Sn$_2$SiGeO$_8$ (space group No. 47) by LAK -> electron band mass 0.27 m₀
ZrPI, sheet, +1% equibiaxial in-plane strain by LDA -> electron band mass 0.57 m₀
CdPb$_2$Te$_3$ (space group No. 164) by r2SCAN -> electron band mass 0.18 m₀
AlGa3P4 (space group P-43m) by PBE -> electron band mass 0.19 m₀
GaAl$_5$P$_6$ (space group No. 8) by LDA (remark: doubtful) -> electron band mass 0.32 m₀
CaFCl (space group P63/mmc), +1.5% uniaxial strain along [1-100] by PBE -> electron band mass 0.56 m₀
BiGaS$_2$Te (space group No. 44) by r2SCAN -> electron band mass 0.79 m₀
GaSc$_2$BN$_4$ (space group No. 6), in the unit cell of GaAl$_2$BN$_4$ by PBE -> electron band mass 0.61 m₀
K$_4$P$_3$Br$_3$ (space group No. 8) by rev-vdW-DF2 -> electron band mass 1.08 m₀
TlAlH$_4$ (space group No. 140), biaxially strained by +3% in the (001) plane by PBE (remark: doubtful: the gap is so narrow that the bands may be inverted) -> electron band mass 0.29 m₀
Ba$_3$HfSn$_2$O$_9$ (space group No. 123), -0.5% [110] uniaxial strain by PBEsol -> electron band mass 0.25 m₀
SnHfSi$_2$O$_8$ (space group No. 44), biaxially strained by +0.8% in the (001) plane by PBEsol -> electron band mass 0.33 m₀
Hf3ZrS6Se2 (space group Pm), +4.5% biaxial strain in the (001) plane by LDA -> electron band mass 0.55 m₀
Al$_2$B$_3$N$_5$ (space group No. 5), biaxially strained by +3% in the (001) plane by PBEsol -> electron band mass 0.40 m₀
silver perrhenate scheelite by PBEsol -> electron band mass 0.88 m₀
CSi$_3$O$_8$ (space group No. 12) by PBE -> electron band mass 0.72 m₀
hexagonal CsMgCl3 (space group P63/mmc), +1.5% uniaxial strain along [0001] by PBE -> electron band mass 0.39 m₀
CsLuTi$_2$O$_6$ (space group No. 38), under 4.5 GPa by mBJ -> electron band mass 1.86 m₀
Al$_6$P$_5$As (space group No. 21) by LDA -> electron band mass 0.31 m₀
GaAlAs$_2$ (space group No. 8), +1.6% [100] uniaxial strain by PBEsol -> electron band mass 0.07 m₀
10H-silicon carbide (space group No. 156), +1% [1$\bar{1}$00] uniaxial strain by GFN1-xTB (tight binding) -> electron band mass 0.61 m₀; vs expt.: unstrained SiC (alpha, wurtzite, P63mc): electron mass 0.6 m_e (300 K)
bayerite H$_3$AlO$_3$ by PBE+D3 -> electron band mass 0.43 m₀
cubic barium stannate by PBE -> electron band mass 0.12 m₀; vs expt.: BaSnO3 (Pm-3m): electron mass 0.4 m_e (film, 298 K, from thermopower versus carrier density, La-doped, thermopower modulation)
SnSiO$_4$ (space group No. 113) by GLLB-SC -> electron band mass 0.33 m₀
Tl$_2$TeCl$_6$ (space group No. 225), (001)-plane biaxial strain: +1.5%, cell clamped out of plane by LDA -> electron band mass 0.44 m₀
Hf$_3$Si$_3$N$_8$ (space group No. 146) by LDA -> electron band mass 0.90 m₀
Al$_{2}$GaInO$_{6}$ (space group R3), -3.6% biaxial strain in the (10-10) plane by PBE -> electron band mass 0.32 m₀
CsKS (space group No. 216) by PBEsol -> electron band mass 0.35 m₀
ScY$_2$InO$_6$ (space group No. 146) by PBEsol -> electron band mass 0.47 m₀
AuScSSe (space group No. 160) by PBE (remark: doubtful) -> electron band mass 0.44 m₀
BeY$_2$As$_2$Te (space group No. 187) by PW91 -> electron band mass 0.58 m₀
BiSbTe$_3$, sheet, +0.75% equibiaxial in-plane strain by rSCAN -> electron band mass 0.11 m₀